Simulation summary

the gas-phase ligand exchange AlH2(C2H5) + BH3 → AlH3 + BH2CH2CH3
functional: CCSD(T)//ωB97X-D3(BJ)
remark: not checked against measurements
reaction enthalpy at 298 K: -19.1 kJ/mol

gas-phase protolysis Ta((CH3)3CN)(N(CH3)2)3 + HI → Ta((CH3)3CN)(N(CH3)2)2I + HN(CH3)2
functional: r2SCAN-D4//ωB97X-D3(BJ)
remark: the same calculation in ωB97M-V missed its lab check on transition metals' reaction enthalpies
reaction enthalpy at 298 K: -89.5 kJ/mol

gas-phase oxidative addition Ru(Me-amd)2(CO) + Si2H6 → Ru(Me-amd)2(SiH3)2(CO), Me-amd: N,N'-dimethylacetamidinate
functional: r2SCAN-D4//ωB97X-D3(BJ)
remark: the same calculation in ωB97M-V missed its lab check on transition metals' reaction enthalpies; a species has a lower, rearranged form; the bond is only partly broken in the product
reaction enthalpy at 298 K: -125.5 kJ/mol

gas-phase ligand exchange MnCp2 + AlCl3 → MnCpCl + AlCpCl2
functional: ωB97M-V//ωB97X-D3(BJ)
remark: not checked against measurements; a ground state's spin is unsure
reaction enthalpy at 298 K: 2.2 kJ/mol
Gibbs energy of reaction at 100 °C and 1 bar: -0.8 kJ/mol
Gibbs energy of reaction at 200 °C and 1 bar: -1.9 kJ/mol
Gibbs energy of reaction at 300 °C and 1 bar: -3.1 kJ/mol
Gibbs energy of reaction at 400 °C and 1 bar: -4.3 kJ/mol

the gas-phase protolysis Ir(NH2)F5 + NH3 → Ir(NH2)2F4 + HF
functional: CCSD(T)//ωB97X-D3(BJ)
remark: the same calculation in ωB97M-V missed its lab check on transition metals' reaction enthalpies; strong spin-orbit coupling is left out
reaction enthalpy at 298 K: -83.9 kJ/mol

gas-phase ligand exchange between Hf(N(CH$_{3}$)$_{2}$)4 and SiCl$_{4}$ giving Hf(N(CH$_{3}$)$_{2}$)3Cl and SiCl$_{3}$N(CH$_{3}$)$_{2}$
functional: r2SCAN-D4//ωB97X-D3(BJ)
remark: not checked against measurements
reaction enthalpy at 298 K: -107.6 kJ/mol

gas-phase conversion of Ni(CH$_{2}$CHCH$_{2}$)$_{2}$ to Ni(CH$_{2}$CHCH$_{2}$)Br via protonolysis by HBr with release of CH$_{3}$CHCH$_{2}$
functional: ωB97M-V//ωB97X-D3(BJ)
remark: this method missed its lab check on transition metals' reaction enthalpies
reaction enthalpy at 298 K: -39.6 kJ/mol
Gibbs energy of reaction at 100 °C and 1 bar: -61.6 kJ/mol
Gibbs energy of reaction at 200 °C and 1 bar: -66.8 kJ/mol
Gibbs energy of reaction at 300 °C and 1 bar: -71.8 kJ/mol
Gibbs energy of reaction at 400 °C and 1 bar: -76.5 kJ/mol

the gas-phase ligand exchange W(CH3)F5 + Al(CH3)3 → W(CH3)2F4 + Al(CH3)2F
functional: CCSD(T)//ωB97X-D3(BJ)
remark: not checked against measurements
reaction enthalpy at 298 K: -88.4 kJ/mol

the gas-phase ligand exchange InH2(CH3) + SiH4 → InH3 + SiH3CH3
functional: r2SCAN-D4//ωB97X-D3(BJ)
remark: not checked against measurements
reaction enthalpy at 298 K: -21.7 kJ/mol

gas-phase formation of RuCl3I and SiH2ClI from RuCl4 and SiH2I2 via ligand exchange
functional: CCSD(T)//ωB97X-D3(BJ)
remark: not checked against measurements; a ground state's spin is unsure
reaction enthalpy at 298 K: -60.3 kJ/mol